Computed values

K3Sb in P63/mmc, (0001) surface, 21.4 Å film by PET-OMat-S (machine-learned potential) → surface formation energy 0.17 J m-2
HfTi2N3 in Immm by DFT (PBE) → formation energy -1.67 eV per atom
ordered Ta0.5Nb0.5SSe in C2/m by PBE+D3(BJ) → avg. interlayer spacing 6.193 Å
AuIn4 (100) surface in C2/m, 12.3 Å thick film by r²SCAN+rVV10 → workfunction 4.21 eV
GaAlSb2 in Pmc21, (010) surface, 15.0 Å film by r2SCAN meta-GGA → computed lowest direct band-gap energy E_dir 0.959 eV
PtNiGe2 (100) surface in Pmn21, 5.4 Å thick film by vdW-DF-cx → computed band gap 0.00 eV
Na2NbSbO6 in R3 by revPBE (remark: doubtful: it includes the strain energy of another functional's geometry) → formation energy -1.88 eV per atom
CaNiZnP2 (100) surface in I-4m2, 5.8 Å thick film by r2SCAN meta-GGA → surface formation energy 0.97 J m-2
fcc Ca in Fm-3m, (110) surface, 5.8 Å film by DFT (PBEsol) → D(E) averaged from about 0.2 eV below to about 0.2 eV above EF 1.605 states/eV per atom
ordered AlP0.25As0.5Sb0.25 in Pmm2, selenium substituting for phosphorus (SeP), 1/4 substitution by DFT (PBEsol) → substitutional energy 0.56 eV
ordered LiTa0.5Nb0.5O3 in R-3 by DFT (PBEsol) → volume per atom 10.6 Å³ per atom
MnNiO2 (110) surface in P4/mmm, 6.5 Å thick film by DFT-LDA (remark: not the ground state; doubtful) → D(E) averaged from about 0.2 eV below to about 0.2 eV above EF 0.595 states/eV per atom, spin polarisation of the electronic states near the Fermi level -20.00 %
CoCu in P-3m1 by RPBE → net magnetization 0.81 μ_B/atom
beta-LiAsSe2 (010) surface, 10.8 Å thick film by DFT (PBE) → EA 4.26 eV
ordered In0.5Ga0.5Se in Cm, sheet, 1-layer-thick film by PBE+D3(BJ) → computed band gap 1.65 eV
ferroelectric lithium niobate (11-20) surface in R3c, 7.7 Å thick film by HSE06 hybrid DFT → EA 4.21 eV; vs experiment: LiNbO3 (R3c): electron affinity = 1.5 eV
ZrTiGe2Si2 in C2, (100) surface, 8.7 Å film by rSCAN (remark: doubtful: it includes the strain energy of another functional's geometry) → surface formation energy 1.47 J m-2
TiFeCl6 in R3, sheet, 1-layer-thick film by rev-vdW-DF2 → mean nearest-neighbour (NN) spacing 2.374 Å, thickness between the outermost atoms 2.760 Å, a-axis length 6.022 Å
Zn2PI in R3m, sheet, 1-layer-thick film by DFT-LDA (remark: doubtful) → ionization potential 4.70 eV
wurtzite gallium phosphide (10-10) surface, 10.1 Å thick film by DFT (PBE) → EA 3.79 eV; vs experiment: GaP (cubic, F-43m): electron affinity = 4 eV
AgBiOCl2 in Cmcm, sheet, 2 layers by r²SCAN+rVV10 (remark: doubtful: the cells may differ in a second way, such as a distortion that only some of them made, so their differences needn't come from the stated change) → ionization potential 5.31 eV
ordered Sn0.25Si0.25Ge0.5 (001) surface in C2/m, 7.1 Å slab, dangling bonds saturated with H by DFT (PBE) → slab thickness between the outermost non-H nuclei 6.667 Å, shortest distance between non-H atoms 2.411 Å
WMo2 in P-3m1 by DFT-LDA → D(E) averaged from about 0.4 eV below to about 0.4 eV above EF 0.593 states/eV per atom
1H-CaAlSi (11-20) surface, 6.3 Å thick film by DFT (PBEsol) → D(E) averaged from about 0.2 eV below to about 0.2 eV above EF 0.563 states/eV per atom